## Re3PN [Cmcm]
r2SCAN meta-GGA results
net spin moment: 0.00 Bohr magnetons per atom

## LiZn<sub>2</sub>BO<sub>4</sub> [Pc, #7]
r2SCAN meta-GGA results
net spin moment: 0.00 Bohr magnetons per atom

## KMoP2Se7 [C2]
r2SCAN meta-GGA results
net spin moment: 0.00 Bohr magnetons per atom

## CuFe(CN)<sub>3</sub> [P-1, #2]
r2SCAN meta-GGA results
net spin moment: 0.00 Bohr magnetons per atom

## LiSr<sub>2</sub>Mg<sub>2</sub>As<sub>3</sub> [P6<sub>3</sub>/mmc, #194]
r²SCAN+rVV10 results
net spin moment: 0.00 Bohr magnetons per atom

## rosiaite-type CaSb<sub>2</sub>O<sub>6</sub>
DFT (PBE) results
net spin moment: 0.00 Bohr magnetons per atom

## YCu<sub>3</sub>O<sub>6</sub> [C2/m, #12]
r2SCAN meta-GGA results
net spin moment: 0.00 Bohr magnetons per atom

## Cs<sub>3</sub>TaTe<sub>4</sub> [Cmc2<sub>1</sub>, #36]
DFT (PBE) results
net spin moment: 0.00 Bohr magnetons per atom

## TlRhZrS4 [C2/c]
r²SCAN+rVV10 results
net spin moment: 0.00 Bohr magnetons per atom

## K2NiIO6 [P1]
r²SCAN+U results
remark: the magnetic order is undecided
net spin moment: 0.10 Bohr magnetons per atom

## Ni<sub>2</sub>ZrSi [P6<sub>3</sub>/mmc, #194]
DFT (PBE) results
net spin moment: 0.00 Bohr magnetons per atom

## CaLaVTcO6 [Pc]
r²SCAN+U results
net spin moment: 0.10 Bohr magnetons per atom